Computed values

Task: estimate the r²SCAN result for the point defect Hf_Sr (site 2 of 2) in Al2TaSr3O9 (P-3m1, #164) (1 in 9).
Answer: density of states within about 0.4 eV of the Fermi energy 0.288 states/eV per atom

Task: estimate the rVV10 result for CuUSb2 (P4/nmm, #129).
Answer: net magnetization 0.59 μB per atom